Simulation summary

IrSiSe (P21/c) by r²SCAN => density ρ 9.547 g/cc, average nearest-neighbor distance 2.365 Å, cell length a 6.073 Å, length of lattice vector b 6.058 Å, c 6.114 Å, ∠(a, c) of the conventional cell 112.2 deg
tetragonal strontium lanthanum niobium oxide (Sr2LaNbO6) (I4/m) by r²SCAN => density ρ 5.494 g/cc, average nearest-neighbor distance 2.155 Å, cell length a 5.926 Å, c 8.658 Å, shortest interatomic distance involving Nb 1.996 Å
orthorhombic beryllium cadmium sulfide (BeCd2S3) (Cmc2_1) by r²SCAN => density ρ 4.350 g/cc, average nearest-neighbor distance 2.258 Å, cell length a 11.75 Å, length of lattice vector b 6.797 Å, c 6.312 Å, avg. NN distance at the Be site (4 neighbors) 2.130 Å
orthorhombic barium copper arsenide (BaCu4As2) (Cmmm) by r²SCAN => density ρ 6.958 g/cc, average nearest-neighbor distance 2.546 Å, cell length a 4.086 Å, length of lattice vector b 15.34 Å, c 4.124 Å, avg. NN distance at the As site (4 neighbors) 2.401 Å
tetragonal intermetallic Hf2NbIn (P4/mmm) by GGA-PBEsol => density ρ 11.58 g/cc, average nearest-neighbor distance 2.942 Å, cell length a 3.482 Å, c 6.677 Å, avg. NN distance at the Hf site (14 neighbors) 3.173 Å
orthorhombic intermetallic MoIr (Cmmm) by GGA-PBEsol => density ρ 16.28 g/cc, average nearest-neighbor distance 2.632 Å, cell length a 6.450 Å, length of lattice vector b 6.609 Å, c 2.759 Å, avg. NN distance at the Mo site (11 neighbors) 2.724 Å
rhombohedral barium selenide (BaSe) (R3m) by r²SCAN => density ρ 4.901 g/cc, average nearest-neighbor distance 3.311 Å, cell length a 4.591 Å, c 24.09 Å, avg. NN distance at the Ba site (6 neighbors) 3.325 Å; vs experimental value: BaSe (B1, Fm-3m): density = 5.02 g/cm³
monoclinic CuHg2GaTe2S2 (C2) by r²SCAN => density ρ 6.723 g/cc, average nearest-neighbor distance 2.456 Å, cell length a 13.46 Å, length of lattice vector b 5.925 Å, c 5.856 Å, ∠(a, c) of the conventional cell 115.4 deg
rhombohedral intermetallic Ir2TiAl4 (R-3m) by r²SCAN => density ρ 8.356 g/cc, average nearest-neighbor distance 2.531 Å, cell length a 4.270 Å, c 20.39 Å, avg. NN distance at the Ti site (14 neighbors) 2.816 Å
CoNiCuIn (Pmmm) by r²SCAN => density ρ 9.231 g/cc, average nearest-neighbor distance 2.622 Å, mean nearest-neighbour (NN) distance of nickel for a coordination number of 12 2.661 Å, mean nearest-neighbour (NN) distance of cobalt for a coordination number of 12 2.661 Å
tetragonal ordered Mg0.2Cd0.8O (I-4) by r²SCAN => density ρ 6.025 g/cc, average nearest-neighbor distance 2.082 Å, cell length a 7.829 Å, c 4.982 Å, avg. NN distance at the O site (4 neighbors) 2.152 Å
GaNbO4 (Cmcm) by r²SCAN => density ρ 5.011 g/cc, average nearest-neighbor distance 1.860 Å, cell length a 5.752 Å, length of lattice vector b 8.636 Å, c 6.047 Å, avg. NN distance at the Ga site (6 neighbors) 1.991 Å
cubic lithium yttrium palladium germanide (LiYPdGe) (F-43m) by r²SCAN => density ρ 6.673 g/cc, average nearest-neighbor distance 2.811 Å, cell length a 6.492 Å, avg. NN distance at the Ge site (8 neighbors) 2.811 Å
trigonal As2O3 (P31c) by r²SCAN => density ρ 4.256 g/cc, average nearest-neighbor distance 1.798 Å, cell length a 7.963 Å, c 5.623 Å, mean radius of the first coordination shell around the arsenic site 2.171 Å; vs experimental value: As2O3 (arsenolite, Fd-3m): density = 3.87 g/cm³ (298 K, X-ray density)
rhombohedral indium telluride (InTe) (R3m) by r²SCAN+D3(BJ) => density ρ 5.597 g/cc, average nearest-neighbor distance 2.813 Å, cell length a 4.318 Å, c 26.72 Å, avg. NN distance at the Te site (3 neighbors) 2.846 Å; vs experimental value: InTe (tetragonal, I4/mcm): density = 6.29 g/cm³
tetragonal tantalum zinc germanide (TaZnGe2) (P4/mmm) by r²SCAN => density ρ 9.934 g/cc, average nearest-neighbor distance 2.786 Å, cell length a 4.777 Å, c 2.869 Å, avg. NN distance at the Ge site (12 neighbors) 2.898 Å
orthorhombic ordered CGe0.4Si0.6 (Imm2) by r²SCAN => density ρ 3.891 g/cc, average nearest-neighbor distance 1.808 Å, cell length a 2.684 Å, length of lattice vector b 3.028 Å, avg. NN distance at the C site (4 neighbors) 1.755 Å
tetragonal LiGa3As2Te2 (P-4m2) by HSE => density ρ 4.951 g/cc, average nearest-neighbor distance 2.544 Å, cell length a 4.120 Å, c 12.27 Å, avg. NN distance at the Li site (4 neighbors) 2.703 Å
monoclinic CaSiP2O8 (C2/m) by HSE => density ρ 3.216 g/cc, average nearest-neighbor distance 1.614 Å, cell length a 7.698 Å, length of lattice vector b 4.987 Å, c 6.948 Å, ∠(a, c) of the conventional cell 92.53 deg
Ca2OTe (P4/nmm) by r²SCAN => density ρ 4.025 g/cc, average nearest-neighbor distance 2.512 Å, cell length a 4.517 Å, c 9.050 Å, mean radius of the first coordination shell around the calcium site 2.341 Å
B5N3As2 (Imm2) by r²SCAN => density ρ 4.689 g/cc, average nearest-neighbor distance 1.648 Å, cell length a 2.926 Å, length of lattice vector b 14.78 Å, c 4.028 Å, avg. NN distance at the As site (4 neighbors) 1.994 Å
orthorhombic francium potassium fluoride (FrK3F4) (Cmmm) by HSE => density ρ 3.904 g/cc, average nearest-neighbor distance 2.743 Å, cell length a 7.956 Å, length of lattice vector b 11.22 Å, c 3.966 Å, avg. NN distance at the F site (6 neighbors) 2.811 Å
cubic barium calcium gold arsenide (BaCaAuAs) (F-43m) by r²SCAN => density ρ 6.678 g/cc, average nearest-neighbor distance 3.311 Å, cell length a 7.646 Å, avg. NN distance at the As site (8 neighbors) 3.311 Å
monoclinic ordered Al0.5Ga0.5S (Cm) by r²SCAN+D3(BJ) => density ρ 3.046 g/cc, average nearest-neighbor distance 2.307 Å, cell length a 16.05 Å, length of lattice vector b 3.585 Å, c 9.465 Å, ∠(a, c) of the conventional cell 105.0 deg